Simulation summary

Q: What does PBE give for the (0001) face of SrAgAs [P63/mmc, No. 194]?
A: The surface formation energy is 0.76 J/m2.

Q: What does PBE give for BaIr2 [Fd-3m]?
A: The enthalpy of formation is -0.06 eV/atom.

Q: What does r2SCAN give for Sr2ZnF6 [C2/c, No. 15]?
A: The cell volume per atom is 15.6 A^3/atom.

Task: estimate the r2SCAN+rVV10 result for PrZrGe [I4/mmm, No. 139] (remark: 4f moments left out).
Answer: maximum magnetic moment on an individual atom 0.55 μB, magnetisation μ0M 0.25 T, absolute spin polarisation at the Fermi level 15 % and energy gain of the FM state over the most stable alternative spin configuration 32 meV per magnetic atom

Q: What does r2SCAN+rVV10 give for UTiO5 [P2221, No. 17]?
A: The net magnetic moment μ is 0.00 Bohr magnetons per atom.

Q: What does PBE against the same mixture give for ErOs3B2 [P6/mmm, No. 191] (compare: mixture)?
A: The PBE decomposition energy Ed (compound minus competing-phase mixture) is 46 meV per atom.

Task: estimate the HSE06 result for ordered AgTe0.5S1.5 [Cc, No. 9].
Answer: theoretical smallest direct gap 2.27 eV

Q: What does r2SCAN give for the (110) face of B2 LaIn?
A: The surface formation energy is 0.83 J/m2.

Task: estimate the r2SCAN result for Rh3SnB [P4/mbm, No. 127].
Answer: net magnetic moment μ 0.00 Bohr magnetons per atom

Task: estimate the PBEsol result for the Ge(111) surface with 2/3 ML CF3 and 1/3 ML As at a strain of −1.5%.
Answer: energy of grafting 0.462 eV per site

Task: estimate the r2SCAN+rVV10 result for ScPSe [Pnma, No. 62].
Answer: net magnetic moment μ 0.00 Bohr magnetons per atom

Task: estimate the r2SCAN+rVV10 result for the (101) face of LaIr [P4/mmm, No. 123].
Answer: electron work function 2.94 eV

Q: What does r2SCAN give for Gd3O4Cl [R-3m, No. 166] (remark: the magnetic order is undecided)?
A: The maximum magnetic moment on an individual atom is 6.88 μB, the magnetisation μ0M is 0.62 T and the energy gain of the FM state over the most stable alternative spin configuration is -2.6 meV per magnetic atom.

Task: estimate the PBE result for IrPdCuSn [F-43m].
Answer: D_calc 12.83 g/cm³, formation energy ΔEcp relative to the most competing phases 80 meV per atom, atomization energy per atom 4.61 eV/atom and electronic DOS g(EF) 0.50 per eV per atom

Task: estimate the r2SCAN result for Pa2NiGa4Te2 [I4/mmm].
Answer: formation energy ΔEcp relative to the most competing phases 21 meV per atom and electronic DOS g(EF) 0.70 per eV per atom

Q: What does PBE barriers and bonds in kinetic Monte Carlo give for Pd on Rh(100) (substrate temperature 390 K, deposition rate 0.3 ML/s)?
A: The log10 island density (cm^-2) is 12.90 and the uncovered fraction of the seed surface after depositing 1 ML is 19.3 %.

Q: What does r2SCAN give for He at an interstitial site (He_i) in Zr4Cu7Al4 [P-43m, No. 215]?
A: The binding energy of a single interstitial He atom is -1.79 eV, the relaxation volume of one He interstitial is 4.1 Å3 and the He-induced change in net cell magnetic moment (one atom added) is 0.00 μB.

Task: estimate the HSE (33% exact exchange) with PBEsol spin-orbit shift result for ZnTe (dopant: As, doping density: 10^19.95/cm³, growth: 1000 °C at anion share 0.22).
Answer: thermal ionisation energy of the acceptor 0.0481 eV

Q: What does G₀W₀@r2SCAN (with r2SCAN's spin-orbit coupling added) give for AgMg2InTe4 [I-42m, No. 121]?
A: The theoretical minimum direct band gap (G0W0+SOC) is 2.17 eV and the theoretical G₀W₀+SOC gap difference Eg(direct) − Eg(fundamental) is 0.00 eV.

Task: estimate the PBE result for LaPd [Pm-3m, No. 221].
Answer: enthalpy of formation -0.74 eV/atom
When LaPd (Cmcm) is measured, the formation enthalpy is -150 kJ/mol (298 K, high temperature calorimetry).

Task: estimate the VASP (PBEsol with hybrid band edges) result for 700 °C-grown Si_(1−x)Ge_x:Ga (x = 5%, Ga concentration 10^20 cm⁻³) (remark: in holes, at the solubility limit).
Answer: log₁₀(doping limit/cm⁻³) 19.01

Q: What does r2SCAN give for EuOs2Si2 [I4/mmm]?
A: The net magnetic moment μ is 1.40 Bohr magnetons per atom.

Q: What does VASP (PBEsol) give for CuGaSe2 with 40% CuGaS2, doped with 10^17.5 cm⁻³ Be, grown at 950 °C with anion share 1 and copper share 1?
A: The log10 of the hole concentration in cm⁻³ is 21.01, the log10 of the solubility limit in cm⁻³ is 20.84 and the dopant supersaturation is -0.817 eV.

Task: estimate the a learned potential (on structures that it relaxed and DFT didn't) result for Ni5Al3Si7 [C2, No. 5] (ion: H, by: interstitial, directions: 1).
Answer: hydrogen interstitial migration energy along the most favorable pathway (machine-learning potential) 0.26 eV